Relaxed structures from a DFT study of a C vacancy near the interface of SiO2 on 4H-SiC(1-100)

They can include metastable forms and reference structures, such as a clean host or a free molecule. Learned potentials proposed many of the starting structures, and made any amorphous part.

A periodic cell (C79H4O69Si112, charge +1, net moment 1 μB), relaxed in r2SCAN:
264
Lattice="12.3112 0 0 0 10.0772 0 -0.1149 0.7693 25.09" pbc="T T T"
C 4.612 7.196 0.143
Si 7.627 5.172 0.171
Si 4.538 5.282 0.156
C 7.765 7.076 0.194
C 1.5 7.187 0.228
H 3.046 10.034 0.165
Si 10.758 5.148 0.328
Si 1.491 5.297 0.296
C 10.748 7.04 0.358
C 6.082 4.581 1.045
Si 6.168 7.778 1.04
Si 6.103 2.697 1.126
Si 12.305 2.656 1.142
Si 3.037 2.788 1.11
C 9.16 4.546 1.111
Si 3.065 7.767 1.115
Si 9.191 2.702 1.209
C -0.002 4.541 1.157
C 3.046 4.681 1.173
Si 9.219 7.764 1.181
Si 12.29 7.765 1.164
C 3.052 9.636 1.19
C 12.242 9.644 1.18
C 6.174 9.661 1.151
C 9.199 9.659 1.166
Si 1.506 0.2 2.026
Si 4.601 0.209 2.011
C 1.536 2.092 2.021
C 4.56 2.108 2
Si 7.672 0.195 2.075
Si 10.731 0.191 2.077
C 7.642 2.091 2.059
C 10.751 2.085 2.058
C 6.155 7.123 2.847
Si 6.115 5.223 2.859
Si 9.186 5.218 2.89
Si 12.293 5.207 2.923
Si 3.059 5.257 2.93
C 3.063 7.145 2.91
C 9.213 7.114 2.936
C 12.294 7.107 2.929
Si 1.523 2.711 3.799
Si 4.579 2.716 3.789
Si 7.657 2.71 3.815
Si 10.749 2.706 3.814
C 1.522 4.601 3.821
C 4.595 4.607 3.803
C 7.651 4.599 3.787
C 10.734 4.594 3.789
Si 7.671 7.742 3.796
Si 10.755 7.738 3.813
Si 1.521 7.754 3.807
Si 4.611 7.759 3.773
C 1.507 9.641 3.813
C 4.603 9.647 3.799
C 7.675 9.63 3.838
C 10.743 9.625 3.842
Si 3.054 0.19 4.688
Si 6.131 0.193 4.699
Si 9.211 0.184 4.719
Si 12.286 0.187 4.705
C 3.05 2.087 4.694
C 6.121 2.087 4.689
C 9.209 2.082 4.708
C 12.287 2.083 4.699
Si 10.743 5.231 5.55
Si 1.525 5.236 5.583
Si 4.597 5.235 5.578
Si 7.655 5.236 5.56
C 1.516 7.128 5.599
C 4.605 7.131 5.57
C 7.676 7.125 5.584
C 10.752 7.119 5.593
C 9.212 4.594 6.443
C 12.278 4.593 6.442
Si -0.022 2.706 6.461
Si 3.049 2.71 6.462
Si 6.129 2.709 6.454
Si 9.206 2.705 6.473
C 3.054 4.602 6.49
C 6.134 4.599 6.468
Si 9.22 7.749 6.472
Si 12.28 7.748 6.482
Si 3.063 7.751 6.474
Si 6.141 7.754 6.467
C -0.029 9.638 6.494
C 3.051 9.638 6.475
C 6.138 9.64 6.478
C 9.22 9.639 6.502
C 4.592 2.085 7.326
C 1.498 2.087 7.355
C 7.673 2.088 7.357
C 10.755 2.113 7.399
Si 1.512 10.267 7.369
Si 4.593 10.266 7.35
Si 7.675 10.269 7.369
Si 10.755 10.264 7.396
Si 6.143 5.237 8.234
Si 9.219 5.242 8.184
Si 12.261 5.232 8.184
C 6.155 7.125 8.245
Si 3.049 5.236 8.27
C 3.061 7.126 8.268
C 9.232 7.116 8.269
C 12.262 7.112 8.284
Si 1.491 2.705 9.122
Si 4.596 2.709 9.078
Si 7.668 2.715 9.125
C 7.719 4.601 9.12
Si 4.626 7.739 9.144
C 4.599 9.623 9.121
C 7.693 9.644 9.147
Si 10.758 2.674 9.192
C 1.44 4.593 9.151
C 4.614 4.6 9.166
Si 1.516 7.744 9.159
Si 10.737 7.745 9.201
Si 7.68 7.751 9.162
C 1.497 9.638 9.154
C 10.758 9.643 9.182
C 3.05 2.058 9.915
C 6.116 2.078 9.959
C 9.204 2.127 10.049
Si 3.063 10.233 10.012
Si 6.131 10.268 9.998
C -0.015 2.137 10.121
Si -0.024 10.275 10.092
Si 9.223 10.284 10.058
Si 1.469 5.247 10.931
Si 7.668 5.248 10.886
C 1.517 7.134 10.935
C 4.667 7.119 10.928
C 7.687 7.144 10.942
Si 4.645 5.226 10.984
C 10.717 7.155 11.014
Si 10.694 5.271 11.229
Si 3.036 2.707 11.62
Si 6.066 2.68 11.716
C 3.024 4.597 11.743
Si 3.115 7.705 11.779
Si -0.017 7.778 11.827
Si 6.173 7.806 11.839
C 3.074 9.575 11.794
C 6.138 9.678 11.765
C 9.222 9.714 11.843
Si 9.21 2.712 11.851
C 6.2 4.554 11.859
C 9.097 4.59 11.909
Si 9.172 7.835 11.887
C -0.019 9.643 11.886
Si -0.01 2.768 11.967
C -0.019 4.659 11.995
C 4.514 2.093 12.591
C 7.592 2.117 12.648
C 1.617 2.052 12.662
C 10.74 2.096 12.744
Si 1.574 10.227 12.703
Si 4.591 10.281 12.658
Si 7.641 10.332 12.686
Si 10.762 10.299 12.81
O 3.289 6.933 13.23
O 8.624 4.944 13.261
O -0.044 7.128 13.33
Si 2.998 5.343 13.463
O 6.386 7.488 13.461
O 8.976 7.568 13.509
Si 7.082 4.437 13.57
Si 0.11 5.537 13.676
H 10.68 2.478 13.774
O 7.245 2.816 13.899
O 2.129 2.528 13.959
Si 3.776 2.773 14.139
H 4.625 9.822 14.062
O 1.59 5.271 14.245
O 1.718 9.714 14.227
O 7.607 9.714 14.194
O 4.017 4.401 14.313
Si 7.653 8.084 14.349
O 10.814 9.815 14.368
O 11.382 5.122 14.827
O 6.558 5.106 14.898
O 4.223 2.087 15.502
O 2.788 7.746 15.744
Si 1.75 8.999 15.679
O 7.643 7.802 15.936
Si 11.176 9.406 15.906
O 0.224 8.515 15.964
Si 11.322 4.696 16.393
Si 6.079 5.163 16.438
O 11.009 3.107 16.451
O 5.06 6.421 16.503
O 9.942 8.667 16.607
O 11.502 0.624 16.791
O 2.258 10.103 16.761
Si 4.179 2.841 16.942
Si 3.965 7.537 16.857
O 5.463 3.791 17.029
O 2.929 3.859 17.062
O 10.114 5.468 17.11
O 4.6 9.036 17.119
O 0.438 4.942 17.15
O 7.42 5.267 17.275
Si 8.492 8.349 17.252
Si 11.681 2.041 17.471
O 0.92 2.429 17.717
Si 3.558 10.154 17.747
Si 1.522 3.931 17.837
O 4.135 1.579 17.957
Si 8.789 5.538 18.038
O 7.76 9.643 17.953
O 3.209 7.114 18.23
O 8.656 7.148 18.362
O 11.01 2.148 18.928
O 8.889 4.368 19.171
O 3.152 9.597 19.215
O 1.817 4.337 19.369
Si 8.012 10.205 19.492
Si 3.312 8.017 19.575
O 9.587 9.787 19.601
O 7.886 1.785 19.782
O 4.805 7.777 20.14
Si 8.556 3.242 20.327
O 11.683 8.147 20.345
Si 11.275 2.157 20.53
O 2.078 7.597 20.5
O 7.008 9.313 20.462
Si 10.665 9.371 20.729
Si 1.205 4.333 20.865
O 0.201 3.073 21.003
O 11.535 10.712 21.032
O 9.901 2.782 21.112
O 0.379 5.724 21.063
Si 0.595 7.332 21.076
Si 6.105 8.065 21.052
O 6.929 6.671 21.22
O 7.775 4.171 21.445
O 2.44 4.137 21.932
O 9.662 8.986 21.931
Si 7.792 5.646 22.149
O 9.232 6.429 22.345
O 5.495 8.338 22.521
O 0.6 7.892 22.582
Si 9.366 7.899 23.053
O 2.937 8.959 23.1
Si 2.751 4.505 23.474
Si 1.406 8.792 23.63
Si 4.475 8.929 23.597
O 4.102 5.417 23.741
O 7.299 5.476 23.702
O 0.777 10.309 23.675
O 4.963 10.496 23.731
O 7.647 0.904 23.847
O 10.499 0.875 23.877
O 1.468 5.422 23.892
O 7.993 8.253 23.895
H 10.702 5.496 24.01
O 10.643 8.137 24.033
Si 11.989 1.042 24.547
Si 6.171 1.121 24.54
Si 9.073 1.21 24.582
O 2.866 3.262 24.558
O 5.961 2.731 24.74
O -0.086 2.662 24.754
O 9.082 2.832 24.801

A periodic cell (C79H4O69Si112, charge +2), relaxed in r2SCAN:
264
Lattice="12.3112 0 0 0 10.0772 0 -0.1149 0.7693 25.09" pbc="T T T"
C 4.61 7.196 0.149
Si 7.626 5.173 0.176
Si 4.535 5.284 0.163
C 7.764 7.077 0.199
C 1.497 7.187 0.233
H 3.042 10.034 0.169
Si 10.756 5.149 0.336
Si 1.487 5.298 0.302
C 10.747 7.041 0.364
Si 6.167 7.779 1.04
Si 6.101 2.699 1.13
Si 12.302 2.658 1.148
Si 3.034 2.789 1.114
C 9.159 4.548 1.124
C 6.081 4.583 1.054
Si 3.062 7.768 1.115
Si 9.19 2.704 1.216
C -0.004 4.543 1.17
C 3.041 4.682 1.183
Si 9.218 7.766 1.184
Si 12.288 7.767 1.166
C 3.049 9.637 1.195
C 12.241 9.645 1.187
C 6.172 9.662 1.155
C 9.198 9.661 1.172
Si 1.504 0.201 2.027
Si 4.6 0.21 2.01
C 1.534 2.094 2.03
C 4.558 2.108 2.005
Si 7.67 0.196 2.075
Si 10.729 0.193 2.079
C 7.64 2.092 2.067
C 10.749 2.087 2.07
Si 6.113 5.225 2.863
Si 9.185 5.22 2.898
Si 12.289 5.209 2.932
Si 3.054 5.259 2.936
C 3.059 7.146 2.916
C 6.153 7.123 2.852
C 9.212 7.115 2.944
C 12.291 7.109 2.938
Si 1.521 2.71 3.804
Si 4.576 2.715 3.789
Si 7.654 2.71 3.818
Si 10.747 2.708 3.821
C 1.514 4.601 3.839
C 4.591 4.607 3.808
C 7.652 4.599 3.8
C 10.732 4.596 3.811
Si 7.668 7.744 3.795
Si 10.753 7.741 3.814
Si 1.519 7.756 3.807
Si 4.608 7.761 3.772
C 1.505 9.642 3.819
C 4.6 9.648 3.803
C 7.673 9.63 3.844
C 10.741 9.627 3.849
Si 3.053 0.19 4.688
Si 6.128 0.193 4.698
Si 9.207 0.186 4.718
Si 12.285 0.188 4.706
C 3.048 2.087 4.701
C 6.117 2.087 4.694
C 9.206 2.084 4.719
C 12.285 2.086 4.71
Si 1.526 5.239 5.595
Si 4.593 5.236 5.574
Si 7.645 5.239 5.565
Si 10.74 5.238 5.567
C 1.514 7.128 5.608
C 4.601 7.131 5.575
C 7.671 7.125 5.59
C 10.749 7.122 5.604
Si -0.019 2.7 6.469
Si 3.05 2.708 6.464
Si 6.123 2.707 6.453
Si 9.198 2.699 6.479
C 3.053 4.602 6.499
C 6.126 4.598 6.471
C 9.218 4.592 6.477
C 12.262 4.592 6.487
Si -0.031 7.751 6.479
Si 3.063 7.752 6.476
Si 6.134 7.755 6.468
Si 9.212 7.753 6.466
C -0.028 9.637 6.5
C 3.049 9.638 6.48
C 6.134 9.639 6.482
C 9.215 9.638 6.506
C 4.59 2.084 7.333
C 1.499 2.085 7.363
C 7.667 2.085 7.361
C 10.753 2.102 7.395
Si 10.753 10.25 7.39
Si 1.514 10.265 7.371
Si 4.591 10.265 7.354
Si 7.668 10.266 7.369
Si 6.115 5.237 8.229
Si 0.043 5.262 8.206
Si 9.116 5.272 8.189
C 6.147 7.124 8.249
Si 3.067 5.236 8.272
C 3.061 7.125 8.275
C 9.217 7.122 8.274
C 12.268 7.117 8.295
Si 1.5 2.694 9.126
Si 4.594 2.705 9.083
Si 7.655 2.704 9.123
C 7.675 4.595 9.119
C 4.597 9.623 9.127
Si 10.76 2.578 9.184
C 1.471 4.587 9.166
C 4.611 4.597 9.177
Si 4.623 7.741 9.152
Si 10.732 7.747 9.19
Si 1.526 7.752 9.168
Si 7.663 7.758 9.167
C 1.5 9.637 9.161
C 7.684 9.643 9.151
C 10.756 9.636 9.185
C 3.052 2.055 9.925
C 6.112 2.076 9.969
C 9.199 2.108 10.041
Si 3.065 10.232 10.021
Si 6.124 10.268 10.007
C -0.012 2.119 10.123
Si -0.018 10.258 10.098
Si 9.213 10.266 10.061
Si 7.639 5.248 10.871
Si 1.491 5.252 10.934
C 1.521 7.135 10.942
C 4.665 7.12 10.937
C 7.679 7.141 10.946
Si 4.645 5.228 10.992
C 10.712 7.159 11.01
Si 10.713 5.33 11.242
Si 3.039 2.704 11.628
Si 6.063 2.679 11.727
Si 9.209 2.683 11.836
C 3.029 4.595 11.752
C 9.103 4.56 11.818
Si 3.119 7.708 11.792
Si -0.005 7.783 11.831
C 3.074 9.576 11.803
C 6.136 9.68 11.773
C 9.22 9.708 11.848
C 6.203 4.553 11.866
C -0.04 4.65 11.947
Si 6.166 7.808 11.852
Si 9.149 7.838 11.898
C -0.02 9.639 11.892
Si -0.015 2.749 11.964
C 4.514 2.094 12.602
C 7.598 2.118 12.646
C 1.614 2.055 12.666
C 10.735 2.09 12.742
Si 1.575 10.225 12.716
Si 4.591 10.282 12.672
Si 7.637 10.33 12.697
Si 10.76 10.291 12.823
O 8.674 4.945 13.179
O 3.284 6.932 13.239
O 12.245 7.117 13.325
Si 3.002 5.341 13.469
O 6.382 7.492 13.47
O 8.966 7.564 13.516
Si 7.123 4.449 13.557
Si 0.089 5.533 13.678
H 10.67 2.475 13.772
O 7.292 2.834 13.895
O 2.123 2.533 13.958
H 4.626 9.82 14.074
Si 3.771 2.774 14.152
O 1.572 5.247 14.207
O 1.719 9.707 14.233
O 7.607 9.716 14.202
O 4.017 4.403 14.322
Si 7.646 8.086 14.368
O 10.816 9.809 14.374
O 11.366 5.097 14.816
O 6.623 5.128 14.887
O 4.211 2.074 15.504
O 2.787 7.735 15.747
Si 1.754 8.992 15.692
O 7.641 7.803 15.949
Si 11.179 9.399 15.919
O 0.226 8.506 15.961
Si 11.321 4.681 16.398
Si 6.098 5.165 16.424
O 11.01 3.094 16.453
O 5.065 6.412 16.47
O 9.94 8.661 16.604
O 11.511 0.616 16.797
O 2.268 10.099 16.764
Si 4.191 2.835 16.945
Si 3.976 7.527 16.854
O 5.481 3.78 16.98
O 2.946 3.859 17.074
O 0.448 4.934 17.127
O 10.114 5.461 17.104
O 4.609 9.029 17.106
O 7.422 5.271 17.285
Si 8.496 8.348 17.268
Si 11.691 2.034 17.479
O 0.931 2.426 17.704
Si 3.573 10.146 17.748
Si 1.53 3.928 17.835
O 4.155 1.571 17.955
Si 8.795 5.533 18.047
O 7.763 9.641 17.962
O 3.233 7.1 18.23
O 8.668 7.144 18.37
O 11.026 2.146 18.935
O 8.897 4.362 19.174
O 3.166 9.586 19.211
O 1.808 4.337 19.368
Si 8.016 10.205 19.503
Si 3.324 8.006 19.578
O 9.591 9.785 19.605
O 7.891 1.784 19.789
O 4.814 7.77 20.147
Si 8.562 3.239 20.335
O 11.688 8.146 20.343
Si 11.283 2.154 20.539
O 2.083 7.589 20.495
O 7.014 9.312 20.472
Si 10.672 9.369 20.732
Si 1.204 4.333 20.869
O 0.208 3.069 21.015
O 11.541 10.708 21.04
O 9.908 2.779 21.117
O 0.379 5.724 21.067
Si 0.599 7.331 21.073
Si 6.113 8.062 21.061
O 6.938 6.67 21.232
O 7.782 4.169 21.452
O 2.443 4.142 21.934
O 9.669 8.982 21.935
Si 7.798 5.643 22.157
O 9.238 6.424 22.361
O 5.499 8.336 22.53
O 0.602 7.892 22.58
Si 9.371 7.898 23.058
O 2.936 8.958 23.106
Si 2.749 4.504 23.477
Si 1.405 8.792 23.629
Si 4.475 8.93 23.598
O 7.301 5.471 23.712
O 0.777 10.309 23.682
O 4.96 10.497 23.737
O 4.098 5.417 23.752
O 7.646 0.906 23.852
O 10.498 0.876 23.883
O 1.464 5.418 23.902
O 7.998 8.256 23.904
H 10.702 5.49 24.021
O 10.648 8.137 24.042
Si 11.988 1.044 24.549
Si 6.169 1.123 24.541
Si 9.072 1.213 24.584
O 2.863 3.262 24.565
O 5.96 2.733 24.746
O -0.088 2.663 24.764
O 9.083 2.834 24.81

A periodic cell (C79H4O69Si112, charge +2), relaxed in HSE06:
264
Lattice="12.3112 0 0 0 10.0772 0 -0.1149 0.7693 25.09" pbc="T T T"
Si 7.629 5.17 0.186
Si 4.535 5.281 0.175
C 7.771 7.074 0.205
C 1.5 7.184 0.248
C 4.615 7.194 0.162
H 3.046 10.028 0.183
Si 1.489 5.296 0.318
Si 10.757 5.146 0.355
C 10.749 7.038 0.373
Si 6.104 2.694 1.143
Si 3.036 2.788 1.123
C 9.159 4.543 1.138
C 6.082 4.579 1.063
Si 3.067 7.763 1.127
Si 6.173 7.773 1.052
Si 9.192 2.699 1.232
Si 12.304 2.651 1.162
C -0.003 4.537 1.184
C 3.043 4.68 1.195
Si 9.221 7.759 1.198
Si 12.29 7.762 1.179
C 3.053 9.631 1.208
C 12.244 9.64 1.204
C 6.176 9.657 1.171
C 9.2 9.655 1.191
Si 1.508 0.196 2.039
Si 4.603 0.205 2.022
C 1.538 2.089 2.038
C 4.559 2.104 2.013
Si 7.673 0.192 2.089
Si 10.731 0.188 2.093
C 7.642 2.088 2.077
C 10.752 2.082 2.08
Si 6.115 5.221 2.87
Si 9.187 5.215 2.908
Si 12.291 5.204 2.941
Si 3.056 5.255 2.946
C 3.062 7.141 2.927
C 6.156 7.119 2.861
C 12.294 7.103 2.948
C 9.215 7.11 2.956
Si 1.524 2.706 3.809
Si 4.578 2.712 3.793
Si 7.656 2.706 3.825
Si 10.749 2.704 3.828
C 1.516 4.597 3.846
C 4.593 4.603 3.813
C 7.654 4.595 3.807
C 10.734 4.592 3.818
Si 7.67 7.739 3.803
Si 10.755 7.736 3.822
Si 1.522 7.751 3.814
Si 4.612 7.756 3.778
C 1.508 9.637 3.827
C 4.603 9.643 3.811
C 7.675 9.626 3.854
C 10.743 9.623 3.859
Si 3.056 0.187 4.692
Si 6.13 0.19 4.702
Si 9.21 0.182 4.723
Si 12.288 0.185 4.71
C 3.051 2.083 4.703
C 6.119 2.083 4.695
C 9.209 2.08 4.721
C 12.288 2.082 4.712
Si 1.528 5.235 5.599
Si 4.595 5.232 5.576
Si 7.648 5.235 5.568
Si 10.742 5.235 5.57
C 1.516 7.124 5.612
C 4.604 7.127 5.578
C 7.674 7.121 5.594
C 10.752 7.118 5.609
Si -0.016 2.697 6.467
Si 3.052 2.705 6.462
Si 6.125 2.704 6.451
Si 9.201 2.697 6.478
C 3.055 4.598 6.499
C 6.128 4.595 6.471
C 9.221 4.589 6.478
C 12.263 4.589 6.489
Si -0.028 7.748 6.48
Si 3.066 7.749 6.477
Si 6.136 7.752 6.468
Si 9.214 7.75 6.467
C -0.025 9.633 6.501
C 3.051 9.634 6.481
C 6.136 9.636 6.483
C 9.218 9.635 6.507
C 4.593 2.081 7.328
C 1.501 2.081 7.358
C 7.669 2.083 7.355
C 10.756 2.099 7.39
Si 10.756 10.248 7.386
Si 1.516 10.262 7.368
Si 4.593 10.263 7.35
Si 7.671 10.264 7.365
Si 6.117 5.235 8.225
Si 0.045 5.262 8.203
Si 9.118 5.272 8.185
C 6.15 7.121 8.245
Si 3.068 5.233 8.27
C 3.063 7.122 8.273
C 9.219 7.12 8.271
C 12.27 7.115 8.293
Si 1.502 2.691 9.116
Si 4.596 2.704 9.074
Si 7.657 2.703 9.113
C 7.678 4.593 9.11
Si 4.625 7.739 9.146
C 4.599 9.62 9.12
C 7.688 9.642 9.143
Si 10.764 2.562 9.176
C 1.471 4.584 9.158
C 4.613 4.596 9.17
Si 1.528 7.75 9.161
Si 10.733 7.747 9.184
Si 7.665 7.757 9.16
C 1.502 9.635 9.155
C 10.76 9.636 9.179
C 3.054 2.051 9.911
C 6.115 2.074 9.955
C 9.201 2.107 10.027
Si 3.068 10.23 10.011
Si 6.127 10.267 9.994
C -0.009 2.116 10.112
Si -0.013 10.255 10.091
Si 9.215 10.266 10.051
Si 1.49 5.25 10.923
Si 7.641 5.247 10.857
C 1.521 7.133 10.933
C 4.669 7.118 10.927
C 7.681 7.14 10.935
Si 4.647 5.226 10.98
C 10.712 7.158 10.999
Si 10.712 5.33 11.229
Si 3.04 2.703 11.611
Si 6.065 2.678 11.709
C 3.03 4.593 11.733
Si 9.211 2.683 11.818
C 6.206 4.552 11.848
C 9.102 4.562 11.809
Si 3.121 7.705 11.778
Si -0.006 7.779 11.819
Si 6.171 7.813 11.839
C 3.077 9.575 11.789
C 6.139 9.684 11.756
C 9.223 9.711 11.835
Si -0.011 2.744 11.946
C -0.042 4.647 11.931
Si 9.149 7.842 11.884
C -0.016 9.636 11.884
C 4.515 2.097 12.583
C 7.6 2.125 12.633
C 1.619 2.056 12.654
C 10.738 2.09 12.723
Si 1.582 10.225 12.704
Si 4.594 10.285 12.653
Si 7.64 10.336 12.675
Si 10.764 10.292 12.811
O 8.674 4.944 13.15
O 3.285 6.928 13.22
O 12.235 7.107 13.308
Si 3 5.34 13.446
Si 7.127 4.447 13.534
O 6.389 7.508 13.456
O 8.965 7.573 13.499
Si 0.088 5.528 13.664
H 10.675 2.474 13.751
O 2.124 2.539 13.925
O 7.303 2.834 13.865
Si 3.767 2.78 14.13
H 4.634 9.831 14.055
O 1.572 5.248 14.181
O 1.737 9.71 14.22
O 7.61 9.729 14.18
O 4.011 4.405 14.3
Si 7.651 8.104 14.35
O 10.821 9.821 14.363
O 11.383 5.093 14.816
O 6.609 5.125 14.855
O 4.204 2.089 15.486
O 2.795 7.741 15.744
Si 1.768 9.001 15.681
O 7.655 7.829 15.93
O 0.237 8.526 15.946
Si 11.187 9.413 15.908
Si 11.339 4.68 16.398
Si 6.103 5.167 16.397
O 11.026 3.096 16.451
O 5.073 6.414 16.461
O 9.952 8.677 16.599
O 11.52 0.627 16.785
Si 3.986 7.531 16.846
O 2.289 10.102 16.751
Si 4.203 2.838 16.931
O 5.49 3.786 16.959
O 2.958 3.853 17.091
O 0.463 4.929 17.131
O 10.133 5.452 17.108
O 4.624 9.028 17.088
O 7.441 5.272 17.233
Si 8.507 8.358 17.256
Si 11.701 2.037 17.477
O 0.938 2.427 17.707
Si 3.595 10.148 17.729
Si 1.54 3.924 17.845
O 4.186 1.567 17.929
Si 8.797 5.532 18.022
O 7.778 9.642 17.967
O 3.252 7.112 18.226
O 8.671 7.14 18.34
O 11.038 2.143 18.932
O 8.865 4.366 19.155
O 3.193 9.598 19.194
O 1.811 4.331 19.376
Si 8.011 10.209 19.509
Si 3.332 8.021 19.569
O 9.58 9.788 19.634
O 7.882 1.789 19.79
O 4.81 7.774 20.16
Si 8.547 3.25 20.323
O 11.691 8.169 20.366
Si 11.276 2.17 20.536
O 2.079 7.627 20.475
O 7.003 9.318 20.469
Si 10.667 9.383 20.755
Si 1.205 4.343 20.875
O 0.194 3.092 21.015
O 11.523 0.653 21.053
O 9.9 2.803 21.093
O 0.4 5.745 21.06
Si 0.61 7.352 21.075
Si 6.106 8.072 21.07
O 6.931 6.684 21.252
O 7.777 4.184 21.444
O 2.433 4.147 21.95
O 9.677 8.981 21.961
Si 7.793 5.649 22.166
O 9.23 6.427 22.373
O 5.494 8.354 22.535
O 0.626 7.894 22.588
Si 9.372 7.893 23.076
O 2.94 8.974 23.135
Si 2.745 4.507 23.492
Si 1.41 8.794 23.647
Si 4.479 8.937 23.615
O 7.306 5.471 23.722
O 0.772 10.303 23.703
O 4.093 5.417 23.768
O 4.967 10.499 23.76
O 7.651 0.904 23.877
O 10.498 0.872 23.911
O 1.463 5.416 23.921
O 8.006 8.248 23.93
H 10.695 5.491 24.038
O 10.646 8.116 24.063
Si 11.988 1.039 24.57
Si 6.176 1.122 24.561
Si 9.074 1.21 24.608
O 2.864 3.266 24.577
O -0.087 2.655 24.783
O 5.965 2.728 24.763
O 9.087 2.829 24.829
